ZnCdAs2P2 (space group P1, no. 1) | DFT-LDA (remark: doubtful: it includes the strain energy of another functional's geometry) | mixing energy relative to CdAsP and ZnAsP in the I212121 structure -2.191 meV/atom